Calculated properties

Formula, System, Method, Result
gaseous Mn(MeCp), name: (methylcyclopentadienyl)manganese, PBE0-D3(BJ)//ωB97X-D3(BJ), vertical ionization energy 6.79 eV; adiabatic ionization energy 6.60 eV
solid Al(C3H9As)Br3 (C3H9As has SMILES C[As](C)C), "molecular crystal, SG P21/m, 2 f.u./primitive cell, hypothetical packing modeled on the Ga analog", rev-vdW-DF2, mean Al-Br bond length 2.310 Å; mean Al-As bond length 2.503 Å; shortest intermolecular Br-H contact 2.80 Å; shortest intermolecular Br-C contact 3.80 Å; shortest intermolecular H-H contact 2.72 Å; shortest intermolecular Br-Al contact 4.32 Å